Q: What does LAK give for MoAs in P-6m2?
A: The electronic DOS in a window of about ±0.4 eV centered on the Fermi energy is 0.422 states/eV per atom.

Task: estimate the PBEsol+SOC result for hexagonal Fe3GaSi2 in P6/mmm, no. 191.
Answer: electronic DOS in a window of about ±0.4 eV centered on the Fermi energy 0.522 states/eV per atom, maximum site-projected spin moment 1.548 μ_B and maximum on-site orbital magnetic moment (absolute value) 0.051 μ_B

Task: estimate the LDA result for cubic CdPb3S4 in Pm-3m, no. 221.
Answer: electronic DOS in a window of about ±0.4 eV centered on the Fermi energy 0.136 states/eV per atom, isotropic shear modulus μ (Hill approximation) 35.50 GPa, VRH Young's modulus 90.82 GPa, maximum zone-centre vibrational frequency of the computational cell 157.7 cm^-1, νH 0.279 and polycrystalline longitudinal sound velocity 3.882 km s⁻¹

Q: What does GFN1-xTB (tight binding) give for rhombohedral Nb3MoS8 in R3m, no. 160 (ε_biax = +1.5% in the (0001) plane)?
A: The electronic DOS in a window of about ±0.4 eV centered on the Fermi energy is 0.808 states/eV per atom, the strain-induced change in total energy is 3.733 meV per atom and the mean in-plane stress σ∥ (positive = tensile) is 2.325 GPa.

Task: estimate the r²SCAN result for Mn10PbSi in C2/m.
Answer: electronic DOS in a window of about ±0.4 eV centered on the Fermi energy 0.691 states/eV per atom, spin polarization P close to the Fermi level -36.12 % and maximum site-projected spin moment 3.935 μ_B

Task: estimate the WC result for triclinic Cr4Mg in P-1, no. 2.
Answer: electronic DOS in a window of about ±0.4 eV centered on the Fermi energy 0.931 states/eV per atom

Q: What does LDA give for tetragonal RhAuNi2Ge2 in P4mm, no. 99?
A: The electronic DOS in a window of about ±0.4 eV centered on the Fermi energy is 0.267 states/eV per atom.

Q: What does rVV10 give for monoclinic TaPtS3Se in Pm, no. 6?
A: The electronic DOS in a window of about ±0.4 eV centered on the Fermi energy is 0.402 states/eV per atom and the maximum zone-centre vibrational frequency of the computational cell is 379.5 cm^-1.

Q: What does r²SCAN give for monoclinic NbRh in P2/m, no. 10?
A: The electronic DOS in a window of about ±0.4 eV centered on the Fermi energy is 0.928 states/eV per atom.

Q: What does WC give for Sc4Au6CuAg in I4mm?
A: The electronic DOS in a window of about ±0.4 eV centered on the Fermi energy is 0.354 states/eV per atom.

Task: estimate the vdW-DF-cx result for monoclinic Y3Hf2ZrP6 in C2/m, no. 12.
Answer: electronic DOS in a window of about ±0.4 eV centered on the Fermi energy 0.359 states/eV per atom

Q: What does r²SCAN give for TaNb2Pt3Al6 in Cmmm?
A: The electronic DOS in a window of about ±0.4 eV centered on the Fermi energy is 0.421 states/eV per atom and the maximum zone-centre vibrational frequency of the computational cell is 344.3 cm^-1.

Q: What does GGA-PBEsol give for Fe6Co3Ni in Amm2?
A: The electronic DOS in a window of about ±0.4 eV centered on the Fermi energy is 1.039 states/eV per atom, the spin polarization P close to the Fermi level is -37.61 %, the isotropic shear modulus μ (Hill approximation) is 85.29 GPa, the VRH Young's modulus is 225.5 GPa, the maximum zone-centre vibrational frequency of the computational cell is 324.4 cm^-1 and the maximum site-projected spin moment is 2.602 μ_B.

Task: estimate the HSE result for tetragonal Mo2RuIr5Al4 in I4/mmm, no. 139 (+0.8% strain applied along the [100] axis).
Answer: electronic DOS in a window of about ±0.4 eV centered on the Fermi energy 0.206 states/eV per atom, strain-induced change in total energy 1.122 meV per atom and stress along the uniaxial loading direction (positive for tension) 3.181 GPa

Q: What does SCAN give for tetragonal Ti3NbW2Al2 in I4mm, no. 107?
A: The electronic DOS in a window of about ±0.4 eV centered on the Fermi energy is 0.577 states/eV per atom.

Q: What does HSEsol give for TiSn3Se8 in P2/m (+2.4% uniaxial strain along [100])?
A: The electronic DOS in a window of about ±0.4 eV centered on the Fermi energy is 0.162 states/eV per atom.